Computed values

Within r2SCAN+rVV10, BaW4N5 (P4/mmm) is found to have a volumetric mass density of 11.72 g/cm^3, a formation energy with respect to competing phases of 73 meV per atom, an atomisation energy per atom of 6.61 eV atom⁻¹ and a density of states at the Fermi level of 0.22 per eV per atom.